1. bare TiN(100), ordered monolayer of the amine C6H7N (R-NH2 → RNH2*, R = phenyl): BEEF-vdW on rev-vdW-DF2 geometries (remark: not checked against measurements; a small difference, which magnifies errors) differential reaction energy per molecule from 3.20 to 3.74 molecules/nm² (negative = favorable) -0.3 eV, differential reaction energy per molecule from 3.74 to 4.48 molecules/nm² (negative = favorable) 0.0 eV
2. NH₂/NH-terminated amorphous Si₃N₄ (4.3 NH₂/nm², 4.3 NH/nm²), inhibitor layer of CF3COOH (bound by CF3COOH + NH2* → C2O2F3* + NH3), lateral cell area: 1.16 nm²: HSE06-D3(BJ)//r2SCAN+rVV10 (remark: r2SCAN+rVV10 missed its lab check on layers' densities and losses; one patch of a glass that a learned potential made; the slab has a lower form) stepwise reaction energy per added molecule for a coverage increase from 0 to 0.9 molecules/nm² -0.91 eV, stepwise reaction energy per added molecule for a coverage increase from 0.9 to 1.7 molecules/nm² -0.58 eV, stepwise reaction energy per added molecule for a coverage increase from 1.7 to 2.6 molecules/nm² -0.50 eV, stepwise reaction energy per added molecule for a coverage increase from 2.6 to 3.4 molecules/nm² -0.22 eV, stepwise reaction energy per added molecule for a coverage increase from 3.4 to 4.3 molecules/nm² 0.06 eV
3. uncoated Cu₂O(111) substrate, ordered monolayer of the alcohol C10H5F17O (R-OH → RO* + H*, R = 1H,1H,2H,2H-perfluorodecyl, H* on a surface anion): rev-vdW-DF2 (remark: not checked against measurements; a non-stoichiometric surface may be more stable; a small difference, which magnifies errors; at one density or more, protons moved, so the layer isn't quite the equation's product; at one density or more, includes a rearrangement of the surface) differential reaction energy per molecule from 2.15 to 3.23 molecules/nm² (negative = favorable) -2.2 eV
4. TiO₂(101) (anatase, clean surface), ordered monolayer of the thiol C11H24OS (R-SH → RS* + H*, R = 11-hydroxyundecyl, H* on a surface anion): optB88-vdW on rev-vdW-DF2 geometries (remark: not checked against measurements; a small difference, which magnifies errors; at one density or more, protons moved, so the layer isn't quite the equation's product) differential reaction energy per molecule from 2.58 to 3.45 molecules/nm² (negative = favorable) -1.8 eV, differential reaction energy per molecule from 3.45 to 5.17 molecules/nm² (negative = favorable) -2.4 eV
5. Cu (111), bare, inhibitor layer of HCOOH (bound by HCOOH → CHO2* + ½ H2), lateral cell area: 1.48 nm²: optB88-vdW//r2SCAN+rVV10 (remark: r2SCAN+rVV10 missed its lab check on layers' densities and losses) stepwise reaction energy per added molecule for a coverage increase from 4.7 to 5.4 molecules/nm² -0.65 eV, stepwise reaction energy per added molecule for a coverage increase from 5.4 to 6.1 molecules/nm² -0.51 eV, stepwise reaction energy per added molecule for a coverage increase from 6.1 to 6.7 molecules/nm² -0.28 eV, stepwise reaction energy per added molecule for a coverage increase from 6.7 to 7.4 molecules/nm² 0.07 eV
6. α-Al₂O₃ (surface orientation (0001), no adsorbates), ordered monolayer of the phosphonic acid C10H6F17O3P (R-PO(OH)2 → RPO3H* + H*, R = 1H,1H,2H,2H-perfluorodecyl, H* on a surface anion): r2SCAN+rVV10 on rev-vdW-DF2 geometries (remark: not checked against measurements; a small difference, which magnifies errors; at one density or more, protons moved, so the layer isn't quite the equation's product; at one density or more, includes a rearrangement of the surface) differential reaction energy per molecule from 2.04 to 2.56 molecules/nm² (negative = favorable) -6.7 eV, differential reaction energy per molecule from 2.56 to 3.41 molecules/nm² (negative = favorable) -2.3 eV
7. W (110), bare, inhibitor layer of benzenethiol (bound by PhSH → C6H5* + S* + ½ H2), lateral cell area: 1.48 nm²: r2SCAN+rVV10 (remark: this method missed its lab check on layers' densities and losses; the first product reacted further; this form may be reached only by further steps) stepwise reaction energy per added molecule for a coverage increase from 0 to 0.7 molecules/nm² -5.91 eV, stepwise reaction energy per added molecule for a coverage increase from 0.7 to 1.3 molecules/nm² -6.06 eV, stepwise reaction energy per added molecule for a coverage increase from 1.3 to 2 molecules/nm² -4.98 eV, stepwise reaction energy per added molecule for a coverage increase from 2 to 2.7 molecules/nm² -2.78 eV
8. bare wurtzite ZnO(10-10), ordered monolayer of the phosphonic acid C7H9O3P (R-PO(OH)2 → RPO3H* + H*, R = benzyl, H* on a surface anion): optB88-vdW on rev-vdW-DF2 geometries (remark: not checked against measurements; a small difference, which magnifies errors; at one density or more, protons moved, so the layer isn't quite the equation's product) differential reaction energy per molecule from 2.39 to 2.98 molecules/nm² (negative = favorable) -3.0 eV, differential reaction energy per molecule from 2.98 to 3.98 molecules/nm² (negative = favorable) -2.5 eV
9. bare Ag(111), ordered monolayer of the thiol C4H10S (R-SH → RS* + ½ H2, R = butyl): r2SCAN+rVV10 on rev-vdW-DF2 geometries (remark: not checked against measurements; without the metal adatoms that real thiolates bind; a small difference, which magnifies errors) differential reaction energy per molecule from 3.97 to 4.63 molecules/nm² (negative = favorable) -1.0 eV, differential reaction energy per molecule from 4.63 to 5.56 molecules/nm² (negative = favorable) -0.8 eV
10. a-HfO₂ slab with 6.7 surface OH per nm², inhibitor layer of benzaldehyde (bound by benzaldehyde → benzaldehyde*), lateral cell area: 1.19 nm²: ωB97M-V//r2SCAN+rVV10 (remark: r2SCAN+rVV10 missed its lab check on layers' densities and losses; one more molecule would fit; one patch of a glass that a learned potential made; this layer may not form) stepwise reaction energy per added molecule for a coverage increase from 0 to 0.8 molecules/nm² -1.45 eV, stepwise reaction energy per added molecule for a coverage increase from 0.8 to 1.7 molecules/nm² -0.78 eV
11. bare monoclinic WO3(001), ordered monolayer of the phosphonic acid C11H25O3P (R-PO(OH)2 → RPO3H* + H*, R = undecyl, H* on a surface anion): r2SCAN+rVV10 on rev-vdW-DF2 geometries (remark: not checked against measurements; a small difference, which magnifies errors; at one density or more, protons moved, so the layer isn't quite the equation's product) differential reaction energy per molecule from 1.84 to 3.69 molecules/nm² (negative = favorable) -2.9 eV
12. a-SiO₂ slab with 4.1 surface OH per nm², inhibitor layer of bis(dimethylamino)dimethylsilane (bound by SiMe2(NMe2)2 + H* → SiC4H12N* + C2H7N), lateral cell area: 1.45 nm²: ωB97M-V//r2SCAN+rVV10 (remark: r2SCAN+rVV10 missed its lab check on layers' densities and losses; one patch of a glass that a learned potential made; the slab has a lower form) stepwise reaction energy per added molecule for a coverage increase from 0 to 0.7 molecules/nm² -1.41 eV, stepwise reaction energy per added molecule for a coverage increase from 0.7 to 1.4 molecules/nm² -0.80 eV, stepwise reaction energy per added molecule for a coverage increase from 1.4 to 2.1 molecules/nm² -1.35 eV, stepwise reaction energy per added molecule for a coverage increase from 2.1 to 2.8 molecules/nm² -0.66 eV